amorphous HfO$_2$ surface with an OH density of 6.7 nm⁻², reaction C5H13O3Si* + H* → C5H14O3Si at a full inhibitor layer of trimethoxy(propyl)silane (bound by Si(nPr)(OMe)3 + H* → SiC5H13O2* + CH4O; 2.5 per nm²), 1.19 nm² periodic slab model by HSE06-D3(BJ)//r2SCAN+rVV10 (remark: r2SCAN+rVV10 missed its lab check on layers' densities and losses; one patch of a glass that a learned potential made) → reaction energy before product desorption 1.07 eV, reaction energy including product desorption 2.20 eV, desorption energy of the gaseous by-product 1.13 eV